Simulation summary

With r²SCAN+D3(BJ), we obtain for Al2Mg2Te4Se [P-3m1] (uniaxial strain ∥ [1-100]: +1%) a lowest optical phonon frequency at Γ (imaginary shown as negative) of 28.46 1/cm.
Calculations on the molybdenum silicide MoSi [P213] with GGA-PBEsol yield a lowest optical phonon frequency at Γ (imaginary shown as negative) of 132.9 1/cm.
With GGA-PBEsol, we obtain for the Nb-Fe compound Nb3Fe [Fm-3m] (in the Nb3Ru lattice) a lowest optical phonon frequency at Γ (imaginary shown as negative) of 191.1 1/cm.
Calculations on the nickel boride NiB4 [R-3m] (biaxial ε_∥ = -1%, (0001) plane) with HSE yield a lowest optical phonon frequency at Γ (imaginary shown as negative) of 290.2 1/cm.
Calculations on CdHOBr [P63mc] with PET-OMAD-S (machine-learned potential) yield a lowest optical phonon frequency at Γ (imaginary shown as negative) of 32.87 1/cm.
With GGA-PBEsol, we obtain for the barium cobalt fluoride BaCo2F6 [P-31m] (+2.4% uniaxial deformation along [11-20], cell otherwise fixed) a lowest optical phonon frequency at Γ (imaginary shown as negative) of 79.54 1/cm.
With MACE-MPA-0 (machine-learned potential), we obtain for BaIn2O4 [Fd-3m] a lowest optical phonon frequency at Γ (imaginary shown as negative) of 97.16 1/cm.
Calculations on ordered Hg0.25Zn0.75Se [P-43m] (in the HgZn3S4 lattice) with HSE yield a lowest optical phonon frequency at Γ (imaginary shown as negative) of 11.37 1/cm.
Calculations on the sodium cesium niobium oxide Na2CsNbO4 [I-42m] (biaxial ε_∥ = -1%, (001) plane) with PET-OMAD-S (machine-learned potential) yield a lowest optical phonon frequency at Γ (imaginary shown as negative) of 91.50 1/cm.
Calculations on Li4Cs2Br5Cl [I-42m] with GGA-PBEsol yield a lowest optical phonon frequency at Γ (imaginary shown as negative) of 46.40 1/cm, a mean clamped-ion dielectric constant of 2.977, an orientationally averaged refractive index in the long-wavelength limit of 1.725 and a signed birefringence (n_ε − n_ω) of -0.004.
Calculations on the molybdenum niobium silicide Mo2NbSi2 [P4/mbm] with GGA-PBEsol yield a lowest optical phonon frequency at Γ (imaginary shown as negative) of -94.53 1/cm.
Calculations on ZrHf3CN3 [I4mm] with GGA-PBEsol yield a lowest optical phonon frequency at Γ (imaginary shown as negative) of 114.6 1/cm, a 300 K lattice-scattering resistivity in the basal plane of 10.69 μΩ·cm, a 300 K lattice-scattering resistivity along c of 20.17 μΩ·cm, a λ_ep of 0.539 and a mean free path of electrons at 300 K of 8.006 nm.
With r²SCAN, we obtain for CaSb2ZrO6 [R3] (remark: doubtful) a lowest optical phonon frequency at Γ (imaginary shown as negative) of 19.66 1/cm, a mean clamped-ion dielectric constant of 3.819, an orientationally averaged refractive index in the long-wavelength limit of 1.954 and a signed birefringence (n_ε − n_ω) of -0.091.
With PET-OMat-S+D3(BJ) (machine-learned potential), we obtain for HfSSe [P3m1] (biaxial ε_∥ = -0.8%, (0001) plane) a lowest optical phonon frequency at Γ (imaginary shown as negative) of 23.07 1/cm.
With GGA-PBEsol, we obtain for the tin lead silicide Sn8PbSi [I-4] a lowest optical phonon frequency at Γ (imaginary shown as negative) of 41.47 1/cm.
Calculations on the tantalum vanadium molybdenum phosphide TaV2MoP4 [Pmm2] with GGA-PBEsol yield a lowest optical phonon frequency at Γ (imaginary shown as negative) of 83.46 1/cm, a λ_ep of 0.223 and a mean free path of electrons at 300 K of 7.102 nm.